First-principles data

According to DFT-PBEsol, monoclinic Th₃ScPb₃Bi [No. 8] has a density of 10.46 g/cm³ and a states at Fermi level of 0.34 per eV per atom.
At the DFT-r2SCAN level, AgSbF6 [R-3] shows a density of 4.51 g/cm³, an energy above competing phases of -51 meV/atom and a cohesive energy of 3.56 eV/atom. In experiments on AgSbF6 (KSbF6 type, cubic, Ia-3), the density is 4.75 g/cm³ (pycnometry).
At the DFT-r2SCAN level, cubic scandium(II) oxide (ScO) [No. 225] shows a density of 4.61 g/cm³, a cohesive energy of 6.55 eV/atom and a states at Fermi level of 0.453 per eV per atom.
According to DFT-r2SCAN, tetragonal LaCuSb₂ [No. 129] has a density of 7.37 g/cm³, an energy above competing phases of -12 meV/atom, a cohesive energy of 4.06 eV/atom and a states at Fermi level of 0.37 per eV per atom.
At the DFT-r2SCAN level, tetragonal Li₃BeAsS [No. 129] shows a density of 2.61 g/cm³, an energy above competing phases of 47 meV/atom and a cohesive energy of 3.39 eV/atom.
According to DFT-r2SCAN, tetragonal ScTaC₂ [No. 123] has a density of 9.00 g/cm³, an energy above competing phases of 62 meV/atom, a cohesive energy of 7.57 eV/atom and a states at Fermi level of 0.16 per eV per atom.
According to DFT-r2SCAN, stannite-type copper zinc silicon selenide has a density of 5.27 g/cm³ and a cohesive energy of 3.49 eV/atom. As measured, Cu2ZnSiSe4 (orthorhombic wurtz-stannite, Pmn21) has a density of 5.25 g/cm³ (calculated from X-ray cell).
According to r²SCAN+D4, TeCl2F2 [C2/c] has a density of 3.24 g/cm³ and an energy above competing phases of 67 meV/atom.
According to r²SCAN+rVV10, L12 Ti₃Hg has a density of 8.03 g/cm³, an energy above competing phases of 39 meV/atom, a cohesive energy of 4.00 eV/atom and a states at Fermi level of 0.60 per eV per atom.
At the r²SCAN+rVV10 level, orthorhombic RaNiS₂ [No. 63] shows a density of 5.81 g/cm³ and a cohesive energy of 4.56 eV/atom.
According to DFT-r2SCAN, rhombohedral SrGeF [No. 166] has a density of 4.63 g/cm³, an energy above competing phases of 41 meV/atom and a cohesive energy of 4.54 eV/atom.
According to DFT-PBEsol, HfZrGa [P63/mmc] has a density of 9.84 g/cm³ and a states at Fermi level of 0.90 per eV per atom.
According to DFT-r2SCAN, orthorhombic YNiH₃ [No. 63] has a density of 5.38 g/cm³, an energy above competing phases of 4 meV/atom, a cohesive energy of 3.72 eV/atom and a states at Fermi level of 0.16 per eV per atom.
According to DFT-r2SCAN, hexagonal ZrBeB [No. 194] has a density of 5.24 g/cm³, an energy above competing phases of 15 meV/atom, a cohesive energy of 5.86 eV/atom and a states at Fermi level of 0.37 per eV per atom.
At the DFT-r2SCAN level, Rb3(N3)Br2 [C2/m] shows a density of 2.99 g/cm³, an energy above competing phases of 18 meV/atom and a cohesive energy of 3.48 eV/atom.
According to DFT-r2SCAN, tetragonal LiV₂TcO₉ [No. 85] has a density of 3.20 g/cm³, an energy above competing phases of 36 meV/atom and a cohesive energy of 5.41 eV/atom.